First-principles data

Compound; Space group; Method; Elastic stiffness c44 [GPa]; Poisson's ratio (Voigt–Reuss–Hill average); vL (polycrystal) [km s⁻¹]; Polycrystalline shear wave velocity [km s⁻¹]; Debye characteristic temperature from elastic data [K]
Nb4B2TiSe; P-6m2; MACE-MPA-0 (machine-learned potential); 41.77; 0.359; 5.431; 2.543; 344.1